Within DFT (PBEsol), BGaN$_2$ [#160] (at 5 GPa) is found to have a lowest optical phonon at the zone centre (negative if imaginary) of 259.4 cm⁻¹.